First-principles data

pyrite-type platinum pernitride, Ge on the N site (Ge_N), 1 out of 16 by HSE06 (remark: doubtful) → calculated largest eigenvalue gap in the neighborhood of the Fermi level 0.963 eV, M_tot per cell 0.250 μ_B, maximum spin magnetic moment on a single atom 0.016 μ_B
Ru5TaSi4 [#123] by PET-OMAD-S (machine-learned potential) → lowest ω_opt(Γ) (< 0 if imaginary) 49.78 cm-1